surface of H–Si–NH–Si(O)(O)–PH2 dimers strained by −1%
functional: Quantum ESPRESSO (PBE, equivalent core)
nitrogen 1s binding-energy shift ΔEB: -0.15 eV

BaIn2O4 in P21/m
functional: r2SCAN
ε∞ (r2SCAN): 3.75